Simulation summary

Crystal; Case; Functional; Remark; Energy of the transition state relative to the gas-phase reactant [eV]
reaction Mo((CH3)3CN)2Cl2* → Mo((CH3)3CN)2Cl* + Cl* on Mo(110) precovered with 3.4 C2H5 per nm²; supercell area of 1.75 nm²; rev-vdW-DF2; "this method missed its lab check on clean surfaces' barriers; the saddle has no imaginary mode on a rigid slab"; -3.90
acac ligand detachment from Ru(acac)3* to give Ru(acac)2* + acac* on Ru(10-15) with B preadsorbed at 10.6 × 10¹⁴ atoms/cm²; 1.69 nm² cell, acac: acetylacetonate; RPBE//rev-vdW-DF2; "the surface itself rearranges; the search may have missed a lower arrangement of the layer; DFT didn't follow the whole path"; 0.71
surface reaction IrH(CO)4_ads → Ir(CO)4_ads + H_ads on Ir(111) with 5.8 × 10¹⁴ cm⁻² of preadsorbed NH; supercell area of 1.03 nm²; RPBE//rev-vdW-DF2; the layer rearranges into a higher form than its reference, and a lower one may exist; -0.60
CH3CH2OH* → CH3CHOH* + H* on Cp-precovered Rh(111) (1.9 Cp/nm²); supercell area of 1.57 nm²; RPBE//rev-vdW-DF2; any barrier to entering the layer is left out; 1.00